Task: estimate the r2SCAN molecular dynamics result for the recoil ejection of W from the surface of initially clean W(110) with 4.7 O atoms added per nm² (kick along the outward normal to the W atom, which has 10 W-W and 2 W-O bonds to the surface and lies 1.15 Å below the highest atom, 0.85 nm² cell at 0 K, one trajectory after a recoil of 12.58 eV).
Answer: maximum force opposing ejection of the W atom 4.97 eV/Å, height gained by the tungsten atom at the force maximum 0.54 Å, polar emission angle as the W comes clear of the surface 39 degrees, kinetic energy of the outgoing tungsten atom transverse to the surface normal as it comes free 0.25 eV, slab kinetic energy as the W atom clears the surface 1.02 eV and maximum atomic displacement in the slab as the W atom clears the surface 0.90 Å